Computed values

Crystal & Symmetry & Case & Functional & Remark & Result \\
\hline
Al$_{2}$Co$_{3}$Ti$_{5}$ & P4/mmm, No. 123 & (110) surface plane, 4.0 Å thin film & PBEsol & - & mean distance to the closest neighbouring atom 2.459 Å; slab thickness d between the centres of the outermost atoms 2.209 Å; shortest interatomic distance d$_{min}$ 2.319 Å \\
potassium dichloroiodate(I) & C2/c, No. 15 & (001) surface plane, 13.0 Å thin film & HSE06 & - & mean distance to the closest neighbouring atom 2.695 Å; slab thickness d between the centres of the outermost atoms 10.78 Å; shortest interatomic distance d$_{min}$ 2.522 Å \\
Ba$_{2}$PSbSn & P2$_{1}$/m, No. 11 & (100) surface plane, 22.1 Å thin film & HSE06 & - & mean distance to the closest neighbouring atom 2.867 Å; slab thickness d between the centres of the outermost atoms 19.32 Å; shortest interatomic distance d$_{min}$ 2.562 Å \\
Al$_{4}$N$_{3}$P & P3m1, No. 156 & (11-20) surface plane, 8.2 Å thin film & r2SCAN & - & mean distance to the closest neighbouring atom 1.901 Å; slab thickness d between the centres of the outermost atoms 8.088 Å; shortest interatomic distance d$_{min}$ 1.767 Å \\
Co$_{2}$Ga$_{4}$IrNi & R-3m, No. 166 & (10-10) surface plane, 3.6 Å thin film & r2SCAN & - & mean distance to the closest neighbouring atom 2.418 Å; slab thickness d between the centres of the outermost atoms 4.757 Å; shortest interatomic distance d$_{min}$ 2.328 Å \\
LaPdZn2Si & Imm2 & (010) surface, 8.6 Å film & r2SCAN & - & mean distance to the closest neighbouring atom 2.558 Å; slab thickness d between the centres of the outermost atoms 6.944 Å; shortest interatomic distance d$_{min}$ 2.374 Å \\
Au$_{2}$Y$_{3}$Zn$_{3}$ & Cmcm, No. 63 & (010) surface plane, 10.3 Å thin film & r2SCAN & - & mean distance to the closest neighbouring atom 2.740 Å; slab thickness d between the centres of the outermost atoms 8.150 Å; shortest interatomic distance d$_{min}$ 2.522 Å \\
AlCrMnTi & F-43m, No. 216 & (110) surface plane, 6.3 Å thin film & r2SCAN & doubtful & mean distance to the closest neighbouring atom 2.580 Å; slab thickness d between the centres of the outermost atoms 4.345 Å; shortest interatomic distance d$_{min}$ 2.527 Å \\
CrRaS$_{2}$ & - & film, in (001) orientation,, about 9 Å thick, orientation given in the ordered crystal's axes, with oxygen in place of the outermost sulfur & PBEsol & - & mean distance to the closest neighbouring atom 2.347 Å; separation of the outermost nuclei along the surface normal 5.352 Å; substituent–host NN distance in the slab 1.844 Å \\
Ni2AgSn4 & R-3m & (10-11) surface, 10.9 Å film & r2SCAN & - & mean distance to the closest neighbouring atom 2.604 Å; slab thickness d between the centres of the outermost atoms 9.661 Å; shortest interatomic distance d$_{min}$ 2.558 Å \\
Co$_{3}$Fe$_{3}$Ni & I4mm, No. 107 & (110) surface plane, 6.9 Å thin film & r2SCAN & - & mean distance to the closest neighbouring atom 2.459 Å; slab thickness d between the centres of the outermost atoms 5.325 Å; shortest interatomic distance d$_{min}$ 2.435 Å \\
SnZr$_{2}$ & I4/mmm, No. 139 & (110) surface plane, 13.1 Å thin film & r2SCAN & - & mean distance to the closest neighbouring atom 3.031 Å; slab thickness d between the centres of the outermost atoms 11.20 Å; shortest interatomic distance d$_{min}$ 3.001 Å \\
Pt$_{3}$Rh & Pm-3m, No. 221 & (111) surface plane, 4.5 Å thin film & r2SCAN & - & mean distance to the closest neighbouring atom 2.698 Å; slab thickness d between the centres of the outermost atoms 2.358 Å; shortest interatomic distance d$_{min}$ 2.698 Å \\
CeRh$_{2}$Sn$_{2}$ & P4/nmm, No. 129 & (100) surface plane, 8.8 Å thin film & PBEsol & - & mean distance to the closest neighbouring atom 2.686 Å; slab thickness d between the centres of the outermost atoms 7.521 Å; shortest interatomic distance d$_{min}$ 2.615 Å \\
ordered Ga$_{0.5}$Al$_{0.5}$N & Pna2$_{1}$, No. 33 & (010) surface plane, 12.6 Å thin film & r2SCAN & - & mean distance to the closest neighbouring atom 1.867 Å; slab thickness d between the centres of the outermost atoms 11.06 Å; shortest interatomic distance d$_{min}$ 1.781 Å \\
IrO$_{4}$Ti & I4$_{1}$md, No. 109 & (110) surface plane, 6.9 Å thin film & r2SCAN & - & mean distance to the closest neighbouring atom 1.872 Å; slab thickness d between the centres of the outermost atoms 6.566 Å; shortest interatomic distance d$_{min}$ 1.805 Å \\
antimony triselenide & P2$_{1}$/m, No. 11 & (010) surface plane, 4.0 Å thin film & HSE06 & - & mean distance to the closest neighbouring atom 2.570 Å; slab thickness d between the centres of the outermost atoms 1.965 Å; shortest interatomic distance d$_{min}$ 2.549 Å \\
HfN$_{6}$Y$_{5}$ & C2/m, No. 12 & (010) surface plane, 15.2 Å thin film & r2SCAN & - & mean distance to the closest neighbouring atom 2.292 Å; slab thickness d between the centres of the outermost atoms 13.50 Å; shortest interatomic distance d$_{min}$ 2.086 Å \\
α-V2O5 & Pmmn & (100) surface, 8.8 Å film & r2SCAN & - & mean distance to the closest neighbouring atom 1.678 Å; slab thickness d between the centres of the outermost atoms 7.811 Å; shortest interatomic distance d$_{min}$ 1.572 Å \\
Cu$_{3}$GeO$_{4}$ & Pmn2$_{1}$, No. 31 & (110) surface plane, 8.3 Å thin film & r2SCAN & - & mean distance to the closest neighbouring atom 1.791 Å; slab thickness d between the centres of the outermost atoms 7.454 Å; shortest interatomic distance d$_{min}$ 1.718 Å \\
AgInPtSc & F-43m, No. 216 & (110) surface plane, 9.3 Å thin film & r2SCAN & - & mean distance to the closest neighbouring atom 2.749 Å; slab thickness d between the centres of the outermost atoms 7.820 Å; shortest interatomic distance d$_{min}$ 2.665 Å \\
HfIr$_{2}$Y & P4/mmm, No. 123 & (110) surface plane, 4.5 Å thin film & r2SCAN & - & mean distance to the closest neighbouring atom 2.708 Å; slab thickness d between the centres of the outermost atoms 2.515 Å; shortest interatomic distance d$_{min}$ 2.615 Å \\
tetragonal strontium cobalt tungstate & - & (100) surface plane, 5.5 Å thin film & r2SCAN & not the ground state & mean distance to the closest neighbouring atom 1.912 Å; slab thickness d between the centres of the outermost atoms 5.386 Å; shortest interatomic distance d$_{min}$ 1.737 Å \\
In$_{3}$Yb & Pm-3m, No. 221 & (111) surface plane, 5.3 Å thin film & r2SCAN & doubtful & mean distance to the closest neighbouring atom 3.105 Å; slab thickness d between the centres of the outermost atoms 2.836 Å; shortest interatomic distance d$_{min}$ 3.086 Å \\
CaV2O6 & C2/c & (001) surface, 11.1 Å film & HSE06 & - & mean distance to the closest neighbouring atom 1.737 Å; slab thickness d between the centres of the outermost atoms 10.77 Å; shortest interatomic distance d$_{min}$ 1.619 Å \\
CaIr$_{2}$Ti$_{2}$ & I4/mmm, No. 139 & (100) surface plane, 4.2 Å thin film & r2SCAN & - & mean distance to the closest neighbouring atom 2.463 Å; slab thickness d between the centres of the outermost atoms 2.492 Å; shortest interatomic distance d$_{min}$ 2.326 Å \\
MoNi$_{2}$Ru$_{3}$ & Amm2, No. 38 & (010) surface plane, 6.7 Å thin film & PBEsol & - & mean distance to the closest neighbouring atom 2.488 Å; slab thickness d between the centres of the outermost atoms 5.213 Å; shortest interatomic distance d$_{min}$ 2.362 Å \\
CaCo2As2 & I4/mmm & (101) surface, 7.4 Å film & PBEsol & - & mean distance to the closest neighbouring atom 2.378 Å; slab thickness d between the centres of the outermost atoms 6.500 Å; shortest interatomic distance d$_{min}$ 2.209 Å \\
Ba$_{2}$MgO$_{3}$ & C2/c, No. 15 & (001) surface plane, 18.7 Å thin film & HSE06 & - & mean distance to the closest neighbouring atom 2.171 Å; slab thickness d between the centres of the outermost atoms 17.48 Å; shortest interatomic distance d$_{min}$ 1.932 Å \\
La6NbO12 & R-3 & (11-20) surface, 10.2 Å film & r2SCAN & - & mean distance to the closest neighbouring atom 2.186 Å; slab thickness d between the centres of the outermost atoms 9.609 Å; shortest interatomic distance d$_{min}$ 1.907 Å \\
BaGePd & P2$_{1}$3, No. 198 & (001) surface plane, 10.1 Å thin film & r2SCAN & - & mean distance to the closest neighbouring atom 2.659 Å; slab thickness d between the centres of the outermost atoms 8.587 Å; shortest interatomic distance d$_{min}$ 2.384 Å \\
Cu2CdGeSTe3 & Cm & (010) surface, 8.4 Å film & HSE06 & - & mean distance to the closest neighbouring atom 2.413 Å; slab thickness d between the centres of the outermost atoms 8.573 Å; shortest interatomic distance d$_{min}$ 2.176 Å \\